According to vdW-DF, scheelite ZrGeO4 (+2.25% shear strain between [100] and [001]) has a computed energy band gap of 4.0 eV.

At the DFT (r2SCAN) level, CsZnP (P-6m2, #187) (-1.6% uniaxial strain along [1-100]) shows a strain-induced change in total energy of 2.100 meV per atom and a uniaxial stress (+ tensile, − compressive) of -1.493 GPa.

According to DFT (r2SCAN), a 2D slab of NbSnSe4 has a DOS near EF (about ±0.2 eV) of 0.452 states/eV per atom.

According to HSE06+D3(BJ), NbPt4Se8Te2 (P3m1, #156) (at 2 GPa) has a computed energy band gap of 0.0 eV.

According to SCAN, ScAl3B2N6 (P3m1, #156) (at 10 GPa) has a computed Eg^dir of 2.453 eV.

At the AM05 level, RuRh2Al3 (P4/mmm, #123) (on the lattice of RuRh2Ga3) shows a DOS near EF (about ±0.2 eV) of 0.299 states/eV per atom.

According to MACE-MPA-0 (machine-learned potential), Ag5Au2 (I4/mmm, #139) has a formation enthalpy of 0.0 eV/atom.

At the r2SCAN+SOC level, Pd7Pb (Fm-3m) (at 8 GPa) shows a volume of 15 Å³ per atom.

According to GAM, ordered Sc2Te0.5Se2.5 (C2, #5) has a formation enthalpy of -1.1 eV/atom.

According to DFT (r2SCAN), Ni2P (I4/mcm, #140) (on the lattice of Ni2B) has a DOS near EF (about ±0.2 eV) of 0.256 states/eV per atom.

According to MS2, FeZn6 (Fm-3m) (no spin) has a DOS near EF (about ±0.4 eV) of 0.432 states/eV per atom and a ΔE relative to the FM-initialized calculation of 155.5 meV per Fe atom.

At the DFT (r2SCAN) level, TiNbZn4 (F-43m) shows a DOS near EF (about ±0.2 eV) of 1.011 states/eV per atom.

According to HSE06+BSE, La2S2Se (R-3m, #166) (remark: doubtful) has a binding energy of the first direct exciton of 0.488 eV, an excitation energy of the lowest-lying bright excitonic state of 3.264 eV and a n(589 nm) with excitonic effects of 2.643.

At the PET-OMat-S (machine-learned potential) level, Ti6Cd2P (P-62m, #189) shows a wavenumber of the lowest-lying optical phonon at the Brillouin zone centre (negative if imaginary) of 87.53 cm^-1.

At the SevenNet-0 (machine-learned potential) level, Sc3Co4Zn (R-3m, #166) shows a formation enthalpy of -0.3 eV/atom.

According to DFT-PBEsol, Mg2ZrSiO6 (R3, #146) has a volume of 10 Å³ per atom.